First-principles data

BSeS (space group P-1); r2SCAN+rVV10 shifted to the HSE06 gap; static index of refraction (electronic only): 2.25; electronic contribution to the dielectric constant: 5.05; refractive index at 589 nm: 2.39; long-wavelength Δn: 0.723; Δn(589 nm): 0.891; reciprocal dispersive power: 9.8
barium iron arsenide (space group I4/mmm); DFT-r2SCAN; As 4p PDOS per atom integrated over occupied states: 4.4; band center ε_4p − EF of occupied As states: -3.26 eV
C5H11N13O7 (space group P-1); r2SCAN+rVV10; electron DOS effective mass: 8.7 m_0; conduction band effective density of states Nc at 300 K: 6.4e+20 per cm³; energy offset of the second conduction band from the first: 0.00 eV; effective mass of a hole (m*h): 10 m_0; effective hole mass for density of states calculations: 7.7 m_0; 300 K effective density of valence-band states NV: 5.4e+20 per cm³
Sr2Ti6O11N2 (space group Cm); DFT-r2SCAN; calculated Eg: 2.17 eV
Dy4Sb3 (space group I-43d); r2SCAN+rVV10; plasma energy ħω_p: 2.40 eV; rms electron group velocity at EF: 2.53 ×10⁵ m/s; product of electrical resistivity ρ and carrier mean free path λ: 22.9 ×10⁻¹⁶ Ω m²
K3Dy2YTe6 (space group C2/m); r2SCAN+rVV10 shifted to the HSE06 gap (remark: 4f levels left out); calculated optical absorption onset relative to Eg: 1.00 eV; optical absorption edge at 10 μm⁻¹ (direct transitions only): 2.99 eV; absorption coefficient at 589 nm from direct transitions: 0.00 per μm; maximum theoretical PV efficiency for a 0.5-micrometer-thick absorber (direct absorption only): 3.3 %
KCeON (space group R3m); r2SCAN shifted to the HSE06 gap; optical absorption edge at 1 μm⁻¹ (direct transitions only): 3.23 eV; calculated optical absorption onset relative to Eg: 0.02 eV; optical absorption edge at 10 μm⁻¹ (direct transitions only): 3.27 eV; absorption coefficient at 589 nm from direct transitions: 0.00 per μm; maximum theoretical PV efficiency for a 0.5-micrometer-thick absorber (direct absorption only): 2.6 %
Cs4Tc6S13 (space group C2/c); r2SCAN+rVV10 shifted to the HSE06 gap; calculated optical absorption onset relative to Eg: 0.08 eV; optical absorption edge at 10 μm⁻¹ (direct transitions only): 2.15 eV; absorption coefficient at 589 nm from direct transitions: 6.5 per μm; maximum theoretical PV efficiency for a 0.5-micrometer-thick absorber (direct absorption only): 26.6 %
W4Cr2Al3C3 (space group C2/c); DFT-r2SCAN; V/N: 12.8 Å^3/atom
Y4NiZn (space group F-43m); DFT-r2SCAN; imaginary dielectric function ε2 (interband only) at 0.5 eV: 63; imaginary dielectric function ε2 (interband only) at 0.75 eV: 41; imaginary dielectric function ε2 (interband only) at 1 eV: 32; imaginary dielectric function ε2 (interband only) at 1.25 eV: 26; imaginary dielectric function ε2 (interband only) at 1.5 eV: 23; imaginary dielectric function ε2 (interband only) at 2 eV: 22
Pd3CuS (space group P21); DFT-r2SCAN; Pd 4d PDOS at EF (states/eV/Pd atom): 0.43; Cu 3d PDOS at EF (states/eV/Cu atom): 0.25; S 3p PDOS at EF (states/eV/S atom): 0.59
Sc3HfAu4 (space group R-3m); DFT-r2SCAN; shortest Hf–Au distance: 2.88 Å; shortest Sc–Au distance: 2.90 Å
K2Be3SiAs4 (space group C222); r2SCAN+SOC; valence-band spin splitting: 0.00 meV; energy separation of the spin-split conduction bands: 0.00 meV; CB spin-splitting coefficient α: 0.06 eV Å
Sc5Ru6Al (space group Immm); DFT-r2SCAN; shortest Sc–Ru distance: 2.66 Å; shortest Ru–Al distance: 2.69 Å
TlCrP2S7 (space group C2); DFT-r2SCAN; electron effective mass along the b axis: 1.6 m_0; electron effective mass me* along the c direction: 9.1 m_0; conduction-band effective mass along the bc-plane normal: 29 m_0
La2CrB10 (space group Pbam); DFT-r2SCAN; electric field gradient Vzz at La: 3.56 ×10²¹ V/m²; La quadrupolar asymmetry parameter ηQ: 0.83; La NQCC (absolute value): 17.7 MHz; La NQR frequency ν_NQR (highest line): 3.52 MHz; electric field gradient Vzz at Cr: -4.11 ×10²¹ V/m²; Cr quadrupolar asymmetry parameter ηQ: 0.16